Simulation summary

NiPtS2 in I4122 | RPA@r2SCAN | excess enthalpy over a mechanical mixture of P42/mmc PtS and P42/mmc NiS: 3.677 meV per atom